- NaCoTaS3 [P3m1]: r2SCAN meta-GGA shear modulus 47 GPa, Young's modulus (Y) 118 GPa